Simulation summary

gaseous CoCp(NMe3), name: (cyclopentadienyl)(trimethylamine)cobalt by ωB97M-V//ωB97X-D3(BJ) → Co 3d share of the orbital emptied by vertical ionization 92 %, C 2p share of the orbital emptied by vertical ionization 6 %, root-mean-square radius of the orbital emptied by vertical ionization 1.0 Å